DFT results

crystal; symmetry; system; functional; remark; result
NbCu2 (100); I4/mmm, No. 139; t_film = 4.1 Å; vdW-DF3-opt2; doubtful: it includes the strain energy of another functional's geometry; surface energy 2.31 J/m2
SnGe2Se2Te; Cmc21, No. 36; -; r²SCAN; -; volume 28.5 Å³/atom
RbLiSnF6; P312; (11-20) surface, 8.1 Å film; GGA-PBEsol; -; electron affinity 4.49 eV
CoAgAl2 (100); I-4m2, No. 119; t_film = 5.5 Å; DFT-LDA; -; work function 4.66 eV
Li4OsH6; R-3c; Rh substituting for Os, 1 in 4; HSE; doubtful; "net spin moment of the cell 0.250 μB; largest spin moment on one atom 0.091 μB"
Y3ScO6; R-3, No. 148; Ir_Sc center (site 1 of 2), 1 out of 4; HSE; doubtful: it includes the strain energy of another functional's geometry; substitution energy 7.67 eV
Ga8Se3S5; P1, No. 1; Cl_Se center (site 1 of 3), 1 out of 6; rVV10; -; substitution energy 0.35 eV
Zr4RuRh (101); P4/mmm, No. 123; t_film = 12.5 Å; GGA-PBEsol; -; work function 3.11 eV
RaB2PbO6; R-3; neutral B vacancy, 30-atom cell, from the pure elements; HSE; doubtful: it includes the strain energy of another functional's geometry; formation energy 11.07 eV
CsVS2 (001); C2/c, No. 15; t_film = 10.3 Å; MS1; -; largest spin moment on one atom 2.077 μB
CsTiSeS2 (100); P-1, No. 2; t_film = 16.1 Å; HSE; -; computed band gap 1.85 eV
Mg2Ge2PAs3; C2, No. 5; -; HSE; -; bulk modulus 64 GPa
RhNiCuZn; F-43m; -; MACE-MPA-0 (machine-learned potential); -; lowest optical phonon at the zone centre (negative if imaginary) 158.8 cm⁻¹
Sr2MgSn (110); Fm-3m, No. 225; t_film = 8.5 Å; DFT-LDA; doubtful; work function 3.33 eV
Nb4Mo5; P-3m1, No. 164; Ti_Nb center (next to 8 Mo and 6 Nb), 1 out of 16; r²SCAN; -; "lattice constant a 4.527 Å; lattice constant c 8.377 Å; mean distance from the doped site to its 14 nearest neighbours 2.962 Å; change in volume per atom -0.347 %"
Ag8Cu; P-1; (010) surface, 9.7 Å film; optB88-vdW; doubtful; density of states within about 0.2 eV of the Fermi level 0.311 states/eV per atom
Y3RhAgPdGa3; P-6, No. 174; -; optPBE-vdW; -; formation energy -0.74 eV/atom
Ba6Cu3Al2Ga19; C2, No. 5; pair in the middle configuration; r²SCAN; -; "density of states within about 0.4 eV of the Fermi level 0.330 states/eV per atom; interaction energy of the pair (negative for attraction) 0.004 eV"
Cd3SSeTe (010); Cc, No. 9; t_film = 7.5 Å; DFT-LDA; -; electron affinity 4.42 eV
SrRuIrGa2; I-4m2, No. 119; -; GGA-PBEsol; -; volume 18.7 Å³/atom
SrAg2Te2 (11-20); P-3m1, No. 164; t_film = 11.6 Å; r²SCAN; -; surface energy 0.39 J/m2
Cr2O3; -; (010) thin film, ca. 8 Å thick; GGA-PBEsol; not the ground state; computed band gap 0.18 eV
CrNi2 (001); I4/mmm, No. 139; t_film = 21.3 Å; DFT-LDA; -; computed band gap 0.00 eV
In8Se; -; (100) film, about 11 Å thick, with Al for the outermost In; GGA-PBEsol; doubtful; density of states within about 0.2 eV of the Fermi level 0.373 states/eV per atom
SrZn3Ga; I4mm, No. 107; -; HSE; -; density of states within about 0.4 eV of the Fermi level 0.385 states/eV per atom
TiSi2C3; P3m1, No. 156; Si_C^× center (next to 4 Si), 54-atom host supercell; HSE; -; "computed widest gap near the Fermi level 1.218 eV; computed gap between filled and empty levels 1.218 eV"
Y3ZnGa2; P4/mmm; -; GGA-PBEsol; -; bulk modulus 71 GPa
MgMn2P2O8F2; P-1, No. 2; -; WC; -; "computed widest gap near the Fermi level 0.560 eV; computed gap between filled and empty levels 0.560 eV"
TaPbS2; Cmcm, No. 63; -; SG4; -; density of states within about 0.4 eV of the Fermi level 0.354 states/eV per atom
MgIn6Sn2 (10-11); P-3m1, No. 164; t_film = 8.2 Å; LDA (VWN); doubtful; density of states within about 0.2 eV of the Fermi level 0.430 states/eV per atom
PtSi2; Pnnm, No. 58; -; DFT-LDA; doubtful: it includes the strain energy of another functional's geometry; formation energy -0.49 eV/atom
Sc3AgAl3Ge2 (10-10); P-62m, No. 189; t_film = 11.7 Å; r²SCAN; -; surface energy 1.18 J/m2